{"formula": "SiH3Cl* → SiH2Cl* + H* over Si-terminated CoSi2(111) in the presence of 1.3 iPr-amd per nm²", "case": "1.49 nm² cell, iPr-amd: N,N'-diisopropylacetamidinate", "xc": "harmonic transition-state theory on RPBE//rev-vdW-DF2", "remark": "DFT didn't follow the whole path; the reactant is unbound in this method, so this means little", "log₁₀ of the forward rate constant kf (s⁻¹) at 200 °C": 1.8, "log₁₀ of the forward rate constant kf (s⁻¹) at 300 °C": 3.5, "log₁₀ of the forward rate constant kf (s⁻¹) at 400 °C": 4.8}
{"formula": "reaction IrCp(CO)2* → Ir(cyclo[CCHCHCHCH])(CO)2* + H* on Ir(111) precovered with 5.6 CO per nm²", "case": "1.61 nm² surface supercell", "xc": "harmonic transition-state theory on rev-vdW-DF2", "remark": "this method missed its lab check on clean surfaces' barriers; an adsorbate's ring lies on the surface, and has nearly left its metal; may be too fast, as any rise to the separated fragments isn't counted", "log₁₀ of the forward rate constant kf (s⁻¹) at 200 °C": 7.9, "log₁₀ of the forward rate constant kf (s⁻¹) at 300 °C": 8.9, "log₁₀ of the forward rate constant kf (s⁻¹) at 400 °C": 9.7}
{"formula": "adsorbed CF2C(O)CHC(CF)O → adsorbed CC(O)CHC(CF2)O + adsorbed F on η2-CuAl(001) with Al/Cu termination, lattice axes labelled so that b < c < a", "xc": "harmonic transition-state theory on rev-vdW-DF2", "remark": "this method missed its lab check on barriers", "log₁₀ of the forward rate constant kf (s⁻¹) at 200 °C": 8.9, "log₁₀ of the forward rate constant kf (s⁻¹) at 300 °C": 9.6, "log₁₀ of the forward rate constant kf (s⁻¹) at 400 °C": 10.2, "300 °C reverse rate constant per site at unit coverages, log10(k/s⁻¹)": -12.6}
{"formula": "the reaction CH3OH* → CH2OH* + H* on Mo(110) precovered with 6.2 I per nm²", "case": "1.12 nm² cell", "xc": "harmonic transition-state theory on rev-vdW-DF2", "remark": "this method missed its lab check on clean surfaces' barriers", "log₁₀ of the forward rate constant kf (s⁻¹) at 200 °C": 2.2, "log₁₀ of the forward rate constant kf (s⁻¹) at 300 °C": 3.9, "log₁₀ of the forward rate constant kf (s⁻¹) at 400 °C": 5.1, "300 °C reverse rate constant per site at unit coverages, log10(k/s⁻¹)": 4.6, "log₁₀ of the reaction probability per gas-surface collision at 300 °C, without blocking by the layer": -8.8}
{"formula": "conversion of adsorbed CpRh(cod) into adsorbed CpRh(cyclo[CCH2CH2CHCHCH2CH2CH]) plus adsorbed H on rhodium (211)", "case": "cod: 1,5-cyclooctadiene", "xc": "harmonic transition-state theory on r²SCAN+rVV10//rev-vdW-DF2", "remark": "the same calculation in rev-vdW-DF2 missed its lab check on barriers; an adsorbate's ring lies on the surface, and has nearly left its metal; the slab's lower magnetic state isn't used", "log₁₀ of the forward rate constant kf (s⁻¹) at 200 °C": 10.5, "log₁₀ of the forward rate constant kf (s⁻¹) at 300 °C": 11.0, "log₁₀ of the forward rate constant kf (s⁻¹) at 400 °C": 11.3, "300 °C reverse rate constant per site at unit coverages, log10(k/s⁻¹)": -5.2}
{"formula": "NH3(ads) → NH2(ads) + H(ads) on Ru(0001) at a CH3 precoverage of 6.9 nm⁻²", "case": "1.02 nm² surface supercell", "xc": "harmonic transition-state theory on RPBE//rev-vdW-DF2", "log₁₀ of the forward rate constant kf (s⁻¹) at 200 °C": 2.6, "log₁₀ of the forward rate constant kf (s⁻¹) at 300 °C": 4.5, "log₁₀ of the forward rate constant kf (s⁻¹) at 400 °C": 5.8, "300 °C reverse rate constant per site at unit coverages, log10(k/s⁻¹)": 7.4, "log₁₀ of the reaction probability per gas-surface collision at 300 °C, without blocking by the layer": -11.0}
{"formula": "reaction HfH(Cp)* → HfH* + (Cp)* on Hf/N-terminated HfN(100)", "xc": "harmonic transition-state theory on r²SCAN+rVV10//rev-vdW-DF2", "remark": "the same calculation in rev-vdW-DF2 missed its lab check on barriers", "log₁₀ of the forward rate constant kf (s⁻¹) at 200 °C": -7.6, "log₁₀ of the forward rate constant kf (s⁻¹) at 300 °C": -4.0, "log₁₀ of the forward rate constant kf (s⁻¹) at 400 °C": -1.4, "300 °C reverse rate constant per site at unit coverages, log10(k/s⁻¹)": 5.8}
{"formula": "Ru(CH3CH(CH2)CH3)Cl3* + H* → RuCl3* + CH3CH(CH3)CH3* on the Al/Ru-terminated RuAl(110) surface", "xc": "harmonic transition-state theory on rev-vdW-DF2", "remark": "this method missed its lab check on barriers", "200 °C forward rate constant per site at unit coverages, log10(k/s⁻¹)": 2.9, "300 °C forward rate constant per site at unit coverages, log10(k/s⁻¹)": 4.8, "400 °C forward rate constant per site at unit coverages, log10(k/s⁻¹)": 6.1, "300 °C reverse rate constant per site at unit coverages, log10(k/s⁻¹)": 8.6}
{"formula": "MoO2Br2* → MoOBr2* + O* on the Si-terminated Mo5Si3(110) surface", "xc": "harmonic transition-state theory on r²SCAN+rVV10//rev-vdW-DF2", "remark": "the same calculation in rev-vdW-DF2 missed its lab check on barriers; it probably has a faster way to split", "log₁₀ of the forward rate constant kf (s⁻¹) at 200 °C": 8.5, "log₁₀ of the forward rate constant kf (s⁻¹) at 300 °C": 9.3, "log₁₀ of the forward rate constant kf (s⁻¹) at 400 °C": 9.9, "300 °C reverse rate constant per site at unit coverages, log10(k/s⁻¹)": -0.4, "base-10 logarithm of the reactive sticking coefficient at 300 °C": 0.0}